Task: estimate the r²SCAN result for a (110) slab of HfTiMnRh in P4mm (10.9 Å thick film) (remark: doubtful).
Answer: magnetic moment 0.26 μB/atom

Q: What does r2SCAN+SOC give for a (10-10) slab of NbMoSi in P-62m (6.0 Å thick film)?
A: The density of states within about 0.2 eV of the Fermi energy is 0.640 states/eV per atom.

Task: estimate the HSE06 result for a film, in (001) orientation, of ZrWSi (~8 Å thick, indexed on the ordered crystal's axes, outermost Zr replaced by Ta).
Answer: work function φ 4.83 eV

Q: What does GGA-PBEsol give for the (100) surface of Cd4HgSe5 in I-4m2 (8.6 Å film)?
A: The specific surface energy is 0.30 J m-2.

Task: estimate the HSE06 result for MgYAg6 in C2/m.
Answer: density of states within about 0.4 eV of the Fermi energy 0.327 states/eV per atom

Q: What does GGA-PBEsol give for a (101) slab of ZrMoN in P4/nmm (11.8 Å thick film)?
A: The specific surface energy is 3.32 J m-2.

Q: What does optPBE-vdW give for Sc3CAs in Cmcm?
A: The density of states within about 0.4 eV of the Fermi energy is 0.748 states/eV per atom.

Q: What does r²SCAN give for TiMnS4 in C2/m?
A: The density of states within about 0.4 eV of the Fermi energy is 0.168 states/eV per atom, the spin polarization near E_F is 37.02 % and the largest single-site spin moment (m_max) is 3.050 μB.

Task: estimate the LDA result for a neutral Te vacancy defect (Vac_Te) (site 1 of 9) in BiSb5Te9 in P3m1 (45-atom supercell).
Answer: calculated occupied-unoccupied gap 0.183 eV

Q: What does SevenNet-0 (machine-learned potential) give for a neutral C vacancy defect (Vac_C) in Ti2CGe MAX phase (vs. pure elements, 32 atoms/cell)?
A: The defect formation energy is 2.80 eV.

Q: What does mTASK give for the (10-10) surface of Ti3Ir2Zn3 in P-62m (18.1 Å film)?
A: The work function φ is 3.48 eV.

Task: estimate the LDA result for Ca at the Sr position (Ca_Sr) in SrPtCu4 in P-6m2 (site fraction 1/6).
Answer: density of states within about 0.4 eV of the Fermi energy 0.286 states/eV per atom

Task: estimate the BLYP+D3(BJ) result for a (11-20) slab of B5P2AsSb2 in R3m (6.9 Å thick film).
Answer: EA 4.25 eV

Task: estimate the HSE06 result for Zr2TiMoC4 in R3m.
Answer: density of states within about 0.4 eV of the Fermi energy 0.189 states/eV per atom

Task: estimate the r2SCAN-L result for a neutral S vacancy defect (Vac_S) (site 1 of 10) in Nb4MoS10 in R3m (45-atom supercell).
Answer: density of states within about 0.4 eV of the Fermi energy 0.554 states/eV per atom

Q: What does r²SCAN give for a neutral F vacancy (site 1 of 2) in Li2PbF6 in R3 (36-atom cell)?
A: The total spin moment per cell is 1 μB and the largest single-site spin moment (m_max) is 0.170 μB.

Q: What does HSE06 give for Pb at the Sn position (Pb_Sn) in Cs2ZnSnTe4 in I-42m (site fraction 1/4)?
A: The calculated widest DOS gap near the Fermi level E_F is 1.226 eV and the calculated occupied-unoccupied gap is 1.226 eV.

Task: estimate the HISS result for a two-dimensional crystal of Ac2SiBr2 in P-3m1 (1-layer slab).
Answer: EA 4.01 eV

Task: estimate the HSE12s result for Sr4Pt2Cu6PbAs7 in Cm (far pair).
Answer: density of states within about 0.4 eV of the Fermi energy 0.302 states/eV per atom

Q: What does r²SCAN give for a neutral Zn-on-Ti antisite in Ti2NbZn in P4/mmm (32-atom cell)?
A: The density of states within about 0.4 eV of the Fermi energy is 0.964 states/eV per atom.

Task: estimate the r2SCAN-L result for Ga3PSb2 in Pmm2.
Answer: calculated occupied-unoccupied gap 0.169 eV

Task: estimate the HSE12 result for the (10-10) surface of KGdTe2 in R-3m (7.7 Å film).
Answer: EA 3.93 eV

Task: estimate the GGA-PBEsol result for Zn at the Al position (Zn_Al) (5-fold site) in Y3Ag3Al8 in C2/m (site fraction 1/16).
Answer: density of states within about 0.4 eV of the Fermi energy 0.319 states/eV per atom

Q: What does GGA-PBEsol give for Co at the Ni position (Co_Ni) (14-fold site) in Ni3B in Cmcm (site fraction 1/18)?
A: The substitution energy is 0.30 eV.

Q: What does GGA-PBEsol give for a (110) slab of La2IrPd in P4/mmm (5.0 Å thick film)?
A: The work function φ is 2.61 eV.

Q: What does r2SCAN+SOC give for a (110) slab of Bi2Pd in Fm-3m (9.5 Å thick film)?
A: The specific surface energy is 0.48 J m-2.

Q: What does HSE06 give for the (100) surface of MoCr4 in I4/m (16.1 Å film)?
A: The calculated band gap is 0.00 eV.

Task: estimate the optB88-vdW result for a two-dimensional crystal of ordered W0.5Mo0.5SeTe in Cm (thickness of 3 layers) (remark: doubtful).
Answer: ionization energy 4.93 eV

Task: estimate the r²SCAN result for O at the N position (O_N) (next to 1 Ga and 3 In) in ordered In0.5Ga0.5N in R3m (site fraction 1/14).
Answer: lattice parameter along the a axis 3.363 Å, c lattice constant 16.67 Å, mean distance between the dopant and its 4 nearest neighbours 2.126 Å and relative change in volume per atom 0.701 %

Q: What does SCAN+rVV10 give for a (010) slab of ordered Mg0.5Cd0.5S in Pmmn (13.2 Å thick film) (remark: doubtful: it includes the strain energy of another functional's geometry)?
A: The specific surface energy is 0.57 J m-2.

Task: estimate the AM05 result for the (101) surface of MoPt5Cu4 in P4/mmm (8.2 Å film).
Answer: work function φ 4.84 eV

Task: estimate the WC result for V6RhNi in Pm-3.
Answer: density of states within about 0.4 eV of the Fermi energy 1.129 states/eV per atom